{"formula": "LaZn2Al2", "sg": "I4/mmm, No. 139", "case": "r2SCAN-relaxed structure", "xc": "HSE06", "areal ballistic conductance for transport normal to the (001) plane [×10¹⁵ S/m²]": 0.350, "areal ballistic conductance for transport normal to the (100) plane [×10¹⁵ S/m²]": 0.471, "areal ballistic conductance for transport normal to the (110) plane [×10¹⁵ S/m²]": 0.438, "areal ballistic conductance for transport normal to the (101) plane [×10¹⁵ S/m²]": 0.463, "areal ballistic conductance for transport normal to the (111) plane [×10¹⁵ S/m²]": 0.435}
{"formula": "reaction GaHCl(g) + e⁻ → GaH⁺(g) + Cl⁻(g) + e⁻", "xc": "ωB97M-V//ωB97X-D3(BJ)", "remark": "not checked against measurements", "Eth (thermochemical, 0 K) [eV]": 7.74}
{"formula": "F-terminated m-ZrO2(-111) (18.0 F nm⁻²)", "case": "reaction Zr* + 4 F* + 3 Si(CH3)3(OCH3)(g) → Zr vacancy + ZrF(OCH3)3(g) + 3 SiF(CH3)3(g) at a top Zr atom (originally bonded to already come out onto the surface, 6.4 Å from its site, and has 6 F), surface: rebuilt, cell area: 1.33 nm²", "xc": "r2SCAN+rVV10", "remark": "this method missed its lab check on which materials etch; the surface has many rebuilt forms, and lower ones may exist; the surface is metastable, as it has a lower form", "energy of the overall reaction per atom removed [eV]": 2.25}
{"formula": "IGZO", "sg": "P2/m, No. 10", "case": "substitutional Nb impurity at the Ga site, Ga and Zn ordered in rows, charge +2, atom: Ga with 4 O at 1.85 to 1.90 Å, 3.3 Å from the defect", "xc": "r²SCAN", "Ga Bader charge q (ground state) [e]": 1.90, "Δq_Bader(Ga) relative to the pristine bulk [e]": -0.03}
{"formula": "amorphous multicomponent oxide with In, Ga and Zn cations in a mole ratio of 2:2:1", "case": "O atom (bonded to 1 In, 1 Ga and 2 Zn; 3.71 Å from the defect) at interstitial H (charge +1; as a hydroxyl; nearest metals Zn at 2.4 Å, Zn at 2.6 Å, In at 2.7 Å, In at 2.7 Å and In at 2.8 Å)", "xc": "r²SCAN", "remark": "not checked against measurements; a learned potential made the glass; without the cell's charged background, about 0.2 eV higher per unit of positive charge; with the core hole its sign may differ", "O 1s XPS binding energy shift (initial-state approximation) referenced to the mean of all O sites in the defect-free film [eV]": -0.04, "O 1s BE shift (initial state only, same atom, defective minus pristine) [eV]": 0.07}
{"formula": "hexagonal lanthana", "sg": "P-3m1, No. 164", "case": "substitutional B impurity at the O site, lattice site of multiplicity 1 and Wyckoff letter a, bonded to 6 La and 6 O, bond lengths averaging 2.94 Å", "xc": "r2SCAN with HSE06 band edges", "remark": "such peaks were too low in GaN", "luminescence band maximum for radiative capture of a hole by the defect with charge +1 [eV]": 2.38}
{"formula": "surface of dried amorphous SiO2, with exposed Si atoms under strain and 1.4 free OH per square nanometre", "case": "Br atom (in Br3Hf; bonded to Hf, and to Si of the surface) of reacted HfBr4 (split into Br3Hf (on O and Si) and Br (on Si)), adsorbed at an areal density of 0.69/nm²", "xc": "HSE06 ΔSCF on r2SCAN+rVV10 geometries", "remark": "its lab check passed, but had no case like this; one small patch, and a learned potential made the glass; the surface is metastable, as it has a lower form; other products may be lower", "Br 3d5/2 XPS binding energy referred to the vacuum level of the surface before adsorption and calibrated to a single measured peak [eV]": 75.92}
{"formula": "Si(111) with every top Si atom bearing a single F", "case": "etch step F2(g) → F (on a further Si) + F (on its neighbour Si and a further Si), with the surface's Si-Si parted (the first reaction of F2 near the Si-Si back bond of (*Si)3SiF), 1.15 nm² surface cell", "xc": "r2SCAN+rVV10", "F-F distance at the transition state, a bond that the reaction breaks [Å]": 1.43, "ν_imag of the transition state (lower bound) [cm-1]": 56}
{"formula": "Cu dopant at a symmetric tilt grain boundary in bcc Mo (Σ17, boundary plane (530), rotation axis [001])", "case": "substitutional at Mo site, 3.46 solute atoms/nm²", "xc": "r2SCAN + Landauer transport", "remark": "this method missed its lab check on pure metals' clean boundaries; may not be converged", "solute-induced increase in specific grain boundary resistance [fΩ m²]": -0.059, "specific resistance [fΩ m²]": 0.802, "mean electron reflection probability [%]": 49.0, "area-normalised Landauer conductance, G/A [×10¹⁵ S/m²]": 0.6111}
{"formula": "bare rutile SnO2(110)", "case": "ordered monolayer of the thiol C18H38S (R-SH → RS* + H*, R = octadecyl, H* on a surface anion)", "xc": "rev-vdW-DF2", "remark": "this kind of calculation missed its lab check; sensitive to the slab's thickness; at one density or more, the slab's gap closes, so charge may pass between its sides", "packing density with the lowest energy per molecule among 2.33, 3.11 and 4.66 [molecules/nm²]": 2.33}
{"formula": "CoCp(CO)2 adsorbed on amorphous Al2O3 with 7.2 F per nm²", "case": "molecularly adsorbed at 0.90 per nm²", "xc": "r2SCAN+rVV10", "remark": "one small patch, and a learned potential made the glass; the surface is metastable, as it has a lower form; a bond of the surface opens", "adsorption-induced deformation energy of the surface [eV]": 0.45, "E_def(adsorbate) [eV]": 0.09, "adsorbate-slab interaction energy, excluding deformation energies [eV]": -1.83, "nonlocal dispersion component of E_ads [eV]": -0.42}
{"formula": "amorphous In-Ga-Zn oxide (In:Ga:Zn = 1:1:2)", "case": "O atom (bonded to 2 In, 1 Ga and 1 Zn; 2.81 Å from the defect) at an O vacancy holding one H (charge -1; as H on metal; the missing O was bonded to 1 Ga and 2 Zn; nearest metals Zn at 1.6 Å, Zn at 1.9 Å, Ga at 2.0 Å, Zn at 2.9 Å and Ga at 3.3 Å)", "xc": "LAK on r2SCAN geometries", "remark": "such values missed their lab check; a learned potential made the glass; it may ionize in a larger cell; metals trap two of the electrons, and in HSE06 such forms are almost never as stable as charge +1", "C_Q (e²qQ/h) of ¹⁷O [MHz]": 3.70}
{"formula": "single gas-phase pair of neutral Be and Si atoms", "case": "lowest state found, E(AB) − E(A) − E(B)", "xc": "scalar-relativistic PBE0", "remark": "not checked against measurements", "two-body interaction energy at 1.2 Å separation [eV]": 11.06, "two-body interaction energy at 1.3 Å separation [eV]": 7.277, "two-body interaction energy at 1.4 Å separation [eV]": 4.541, "two-body interaction energy at 1.5 Å separation [eV]": 2.337, "two-body interaction energy at 1.6 Å separation [eV]": 0.725, "two-body interaction energy at 1.8 Å separation [eV]": -1.014}
{"formula": "β-Si3N4(0001) with 6.0 Si-H and 6.0 NH per nm²", "case": "reaction Si-H* + RuO4 → Si-(RuO4·H)*, 1.50 nm² cell, gas at 10 Pa", "xc": "transition-state theory on rev-vdW-DF2//r2SCAN+rVV10", "remark": "this method missed its lab check on sticking probabilities; an electron probably moves on adsorption", "Arrhenius parameter Ea for the rate constant from the adsorbed state at 250 °C [eV]": 0.24, "base-10 logarithm of the unimolecular rate constant from the adsorbed state in s⁻¹ at 250 °C": 9.9}
{"formula": "B-niobium(V) oxide", "sg": "C2/c, No. 15", "case": "Ta interstitial", "xc": "r²SCAN", "remark": "the guest may have taken a host atom's site", "QTAIM charge of the Ta atom with the defect in the +5 charge state [e]": 3.10, "QTAIM charge of the Ta atom with the defect in the +3 charge state [e]": 3.06, "QTAIM charge of the Ta atom with the defect in the +1 charge state [e]": 3.05}
{"formula": "ZrO2:Ca (Pca2₁, 3.12% cation-site substitution, 1.56% of O sites vacant for charge balance)", "case": "(001) growth plane, +2% biaxial strain, disorder represented by a single quasi-random Zr31CaO63 supercell", "xc": "GGA-PBEsol", "remark": "not checked against measurements", "cell parameter a [Å]": 5.364, "lattice parameter b [Å]": 5.156, "c-axis length [Å]": 5.029}
{"formula": "a single Co adatom on Co(0001) with Sn in a quarter of its top layer", "xc": "transition-state theory on RPBE", "remark": "not checked against measurements; the added element's arrangement is assumed", "single-path hopping rate in the most favorable direction at 25 °C [s⁻¹]": 170, "single-path hopping rate in the most favorable direction at 100 °C [s⁻¹]": 19000, "single-path hopping rate in the most favorable direction at 250 °C [s⁻¹]": 4.1e+06, "single-path hopping rate in the most favorable direction at 400 °C [s⁻¹]": 8.1e+07}
{"formula": "LaCuSi", "sg": "P6_3/mmc, No. 194", "case": "r2SCAN-relaxed structure", "xc": "PBEsol + Boltzmann transport with a constant mean free path", "remark": "the same calculation in r2SCAN missed its lab check; the mean Hall coefficient's sign depends on the scattering that is assumed; so anisotropic that a polycrystal's value can lie far from the mean", "ordinary low-field Hall coefficient RH for B ∥ a at 295 K (negative for electrons) [×10⁻¹⁰ m³/C]": -10.2, "low-field ordinary Hall coeff. (295 K, B ∥ c, n-type negative) [×10⁻¹⁰ m³/C]": -3.69, "orientation-averaged normal Hall coefficient at 295 K (low field, negative for n-type conduction) [×10⁻¹⁰ m³/C]": -8.05}
{"formula": "gas-phase dissociative ionization e⁻ + NbF4(NHMe) → NbF4 + NHMe⁺ (rearranged) + 2 e⁻", "xc": "PBE0-D3(BJ)//ωB97X-D3(BJ)", "remark": "not checked against measurements", "Eth (thermochemical, 0 K) [eV]": 9.30}
{"formula": "AlClI2 adsorbed on RhAl(110) exposing both Al and Rh atoms", "xc": "rev-vdW-DF2", "remark": "this method missed its lab check; a pose with a barely broken bond is lower; some starts fell apart, so it may be short-lived", "binding energy to the surface (negative if bound) [eV]": -2.57, "formation energy (reference phases: Al(s), HCl(g), HI(g), H2(g)) [eV]": -5.37}
{"formula": "the gas-phase dissociative ionization e⁻ + SiMe2(NMe2) → SiMe2⁺ + NMe2 + 2 e⁻", "xc": "r2SCAN-D4//ωB97X-D3(BJ)", "remark": "not checked against measurements", "Eth (thermochemical, 0 K) [eV]": 10.46}
{"formula": "perovskite SrTiO3 with 1 Sr replaced by Ba in a supercell of 4 formula units", "case": "(001) film at +3% biaxial strain, space group Pmm2", "xc": "r2SCAN+rVV10", "remark": "not checked against measurements; for one orientation of the dopants; its symmetry isn't settled", "E(strained) − E(stress-free) [meV per formula unit]": 66.7, "⟨σ∥⟩ (tension positive) [GPa]": 5.4}
{"formula": "interstitial vanadium inside the layer in free-standing monolayer 2H-MoSe2", "xc": "HSE06", "remark": "such sites, shapes and spins missed their lab check", "μ_spin, net, at charge -1 [μ_B]": 2, "dNN(V–Mo), q = -1 [Å]": 2.34, "Bader charge on V (q = -1) [e]": 1.06}
{"formula": "interstitial O2 molecule in amorphous In-Ga-Zn oxide (In:Ga:Zn = 1:3:2)", "case": "void-adjacent site where it sits as triplet O2 in charge state 0, neither O bonded to a metal, EF at the CBM, relative to O2 gas", "xc": "HSE06 (relaxed in HSE06)", "remark": "a learned potential made the glass; not checked against measurements, and a related check on crystals missed; without dispersion; one site in one model", "formation energy in charge state 0 [eV]": 1.05, "formation energy in charge state -1 [eV]": -0.20, "formation energy in charge state -2 [eV]": -0.61}
{"formula": "TaN(001)/a-Al2O3/TaN(001) (+4.8 O/nm²)", "case": "O atom (bonded to 4 Al at 1.87 to 2.01 Å; 3.8 Å into the amorphous Al2O3 from the electrode's outer plane) in a stack", "xc": "PBEsol ΔSCF on r2SCAN geometries", "remark": "atoms' shifts narrowly missed their lab check; one small model of the interface; the stack has a lower, rebuilt form; the shift's zero is unsure by a few tenths of an eV", "O 1s binding energy shift relative to the average in amorphous Al2O3 at 3 to 5.5 Å from the metal [eV]": 1.34, "initial-state O 1s binding-energy shift, referenced to the average in the a-Al2O3 at 3–5.5 Å from the metal [eV]": 1.52, "final-state contribution to the O 1s core-level shift relative to the mean line in amorphous Al2O3 3 to 5.5 Å from the metal [eV]": -0.18}
{"formula": "titanium mononitride", "sg": "Fm-3m, No. 225", "case": "under (110)[1-10] shear, all other stress components relaxed", "xc": "RPBE", "remark": "the same calculation in r2SCAN missed its lab check; in r2SCAN an instability sets in before the peak", "ideal shear strength τ_max (first peak of true stress vs. strain) [GPa]": 25.4}
{"formula": "SrZrO3 in its perovskite form", "case": "(110)-oriented film under -2% biaxial strain, Pnma phase, pseudocubic axes with a ≤ b", "xc": "r2SCAN+rVV10", "remark": "this method missed its lab check; r2SCAN+rVV10 missed a lab check of how strain shifts anatase's soft mode", "soft-mode frequency along the a axis [cm-1]": 158, "soft-mode frequency along the b axis [cm-1]": 158, "frequency of the c-polarised soft phonon [cm-1]": 150, "soft-mode fraction of the ionic dielectric tensor component ε_ion,aa": 0.12, "relative weight of the soft mode in the phonon part of the permittivity (E ∥ b)": 0.12, "relative contribution of the soft mode to the lattice dielectric constant along c": 0.25}
{"formula": "rutile-type TiO2 with 1 substitutional Mg on the Ti sublattice and 1 vacancy on the O sublattice per 8-formula-unit cell", "case": "epitaxial (001) film at a biaxial strain of 0%, most stable of the arrangements tested, Cm phase", "xc": "r2SCAN+rVV10", "remark": "not checked against measurements", "effective coordination number (ECoN) of Ti": 5.4, "largest titanium shift from the ideal position [Å]": 0.40, "largest oxygen shift from the ideal position [Å]": 0.19}
{"formula": "neutral F loss channel in DEA to gaseous GeF4(NH3) leaving GeF3(NH3)⁻ as a loosely bound complex", "xc": "B2GP-PLYP-D3(BJ)//ωB97X-D3(BJ)", "remark": "not checked against measurements", "Eth (thermochemical, 0 K) [eV]": 1.93}
{"formula": "IrCp(CO)2/HI/H2 thermal ALD process for Ir on Ir(111)", "case": "doses: 10 Pa for 2 s then 100 Pa for 10 s then 100 Pa for 10 s, with 5 s purges", "xc": "a mean-field microkinetic model on rev-vdW-DF2 (worse than guessing on published processes)", "remark": "this model missed its lab check; the precursor already loosens a ligand as it lands; the model has no sink for the precursor's carbon, so any that stays limits growth; no growth of Ir, with solid C favoured; that may be false, as this functional puts deposition too far uphill; not yet steady", "net per-cycle Ir growth at 100 °C [atoms/nm²]": 0.015}
{"formula": "solid Ga(MeCN)Cl3", "case": "molecular crystal, space group P21/c", "xc": "r2SCAN+rVV10//rev-vdW-DF2", "remark": "the same calculation in rev-vdW-DF2 missed its lab check on differences between like compounds", "vibrationless sublimation energy Δ_subE at 0 K [kJ mol⁻¹]": 118.3, "ΔH_sub(298 K) [kJ mol⁻¹]": 113.7}
{"formula": "amorphous multicomponent oxide with In, Ga and Zn cations in a mole ratio of 5:1:3", "case": "O atom (bonded to 3 In and 1 Zn; 2.62 Å from the defect) at an O vacancy holding two H (charge +2; as one H on metal and a hydroxyl; the missing O was bonded to 3 In and 1 Ga; nearest metals Ga at 1.8 Å, In at 2.3 Å, In at 2.3 Å, In at 2.3 Å and In at 3.5 Å)", "xc": "r²SCAN", "remark": "such values missed their lab check; a learned potential made the glass", "C_Q (e²qQ/h) of ¹⁷O [MHz]": -3.20, "η (EFG)": 0.80}